Simulation summary

According to PET-MAD-S 1.6+D3(BJ) (machine-learned potential), Al2BP2As [P3m1] has an arithmetic mean of the Voigt and Reuss shear moduli of 60.99 GPa, an E_Hill of 150.6 GPa, a stiffness matrix element C11 of 174.8 GPa, a stiffness matrix element C12 of 50.85 GPa, a stiffness matrix element C13 of 44.33 GPa and a stiffness matrix element C33 of 227.2 GPa.
At the GGA-PBEsol level, CdZnIn4O8 [R3m] shows an electron effective mass m* of 0.15 mₑ.
According to N12, LiCd2InSe4 [I-42m] has a θD from elastic constants of 194.7 K.
According to HSE06 hybrid DFT, Pb2MgSnSe4 [P2/m] has a computed band-gap energy of 0.21 eV.